First-principles data

Within r²SCAN+rVV10, Bi<sub>2</sub>Pb<sub>4</sub>S<sub>7</sub> (space group Cmcm) is found to have a shear modulus of 19 GPa and a Young's modulus of 50 GPa.
Within r2SCAN meta-GGA, Fe<sub>2</sub>Ta<sub>4</sub>N (space group Fd-3m) is found to have a shear modulus of 134 GPa and a Young's modulus of 339 GPa.
Within r2SCAN meta-GGA, MgPbO<sub>3</sub> (space group R3c) is found to have a shear modulus of 73 GPa and a Young's modulus of 186 GPa.
CrSb3C8N8H20F24 (space group P1) was studied in r²SCAN+rVV10, where its shear modulus equals 9 GPa and its Young's modulus equals 24 GPa.
Sc<sub>6</sub>AsS<sub>3</sub> (space group P2<sub>1</sub>/m) was studied in r2SCAN meta-GGA, where its shear modulus equals 49 GPa and its Young's modulus equals 125 GPa.
cubic NiP<sub>2</sub> was studied in r2SCAN meta-GGA, where its shear modulus equals 119 GPa and its Young's modulus equals 285 GPa.
Within r2SCAN meta-GGA, Rh<sub>23</sub>FeNb<sub>8</sub> (space group P4/mmm) is found to have a shear modulus of 150 GPa and a Young's modulus of 378 GPa.
CdAl4O7 (space group C2/c) was studied in r2SCAN meta-GGA, where its shear modulus equals 50 GPa and its Young's modulus equals 134 GPa.